DFT results

When Ba2GeTeSe5 (Cmc21) is calculated with r2SCAN+rVV10, the zz component of the Ge electric-field-gradient tensor in its principal axis system is 6.18 ×10²¹ V/m², the EFG asymmetry (Ge) is 0.57, the Ge quadrupolar coupling magnitude is 29.3 MHz, the highest NQR transition frequency for Ge is 4.75 MHz, the zz component of the Te electric-field-gradient tensor in its principal axis system is -61.3 ×10²¹ V/m² and the EFG asymmetry (Te) is 0.12.